Simulation summary

At the r²SCAN+rVV10 level, PuI3 (Cmcm) shows a Pu 6d orbital occupancy per atom of 2.1, a Pu 5f orbital occupancy per atom of 5.3, a mean energy of the filled plutonium 5f states measured from the valence band edge of -0.95 eV, an I 5p orbital occupancy per atom of 5.1 and a mean energy of the filled iodine 5p states measured from the valence band edge of -2.31 eV.
According to r2SCAN, Ag2BeSnS4 (#121) has an Ag 4d orbital occupancy per atom of 9.8, a mean energy of the filled silver 4d states measured from the valence band edge of -3.21 eV, a Sn 5s orbital occupancy per atom of 1.2, a mean energy of the filled tin 5s states measured from the valence band edge of -8.71 eV, a Sn 5p orbital occupancy per atom of 1.9 and a S 3p orbital occupancy per atom of 4.7.
According to r²SCAN+rVV10, Ca2In4Bi3 (#12) has an In 5s orbital occupancy per atom of 1.4, a DOS-weighted average of E − E_F over occupied In 5s states of -4.98 eV, an In 5p orbital occupancy per atom of 2.0, a Bi 6s orbital occupancy per atom of 1.8, a DOS-weighted average of E − E_F over occupied Bi 6s states of -10.85 eV and a Bi 6p orbital occupancy per atom of 3.5.
According to r2SCAN, KZn4(PO4)3 (#56) has an O 2p orbital occupancy per atom of 5.2 and a mean energy of the filled oxygen 2p states measured from the valence band edge of -2.99 eV.
At the r²SCAN+rVV10 level, KTlZn2Cl8 (C2/m) shows a K 3p orbital occupancy per atom of 6.0, a mean energy of the filled potassium 3p states measured from the valence band edge of -11.45 eV, a Tl 6s orbital occupancy per atom of 1.0, a mean energy of the filled thallium 6s states measured from the valence band edge of -6.39 eV, a Tl 6p orbital occupancy per atom of 1.3 and a Zn 3d orbital occupancy per atom of 10.
At the r2SCAN level, VMn4Co10Ga5 (#166) shows a V 3d orbital occupancy per atom of 3.9, a DOS-weighted average of E − E_F over occupied V 3d states of -2.43 eV, a Mn 3d orbital occupancy per atom of 5.7, a DOS-weighted average of E − E_F over occupied Mn 3d states of -2.30 eV, a Co 3d orbital occupancy per atom of 7.9 and a DOS-weighted average of E − E_F over occupied Co 3d states of -1.92 eV.
According to r2SCAN, TiSn (#62) has a Ti 3d orbital occupancy per atom of 3.0, a DOS-weighted average of E − E_F over occupied Ti 3d states of -1.61 eV, a Sn 5s orbital occupancy per atom of 1.4, a DOS-weighted average of E − E_F over occupied Sn 5s states of -8.20 eV, a Sn 5p orbital occupancy per atom of 3.0 and a DOS-weighted average of E − E_F over occupied Sn 5p states of -3.36 eV.
According to r²SCAN+rVV10, CsK3Cu2P2 (Pm) has a Cs 5p orbital occupancy per atom of 5.9, a mean energy of the filled cesium 5p states measured from the valence band edge of -9.68 eV, a K 3p orbital occupancy per atom of 6.0, a mean energy of the filled potassium 3p states measured from the valence band edge of -15.04 eV, a Cu 3d orbital occupancy per atom of 9.8 and a mean energy of the filled copper 3d states measured from the valence band edge of -2.17 eV.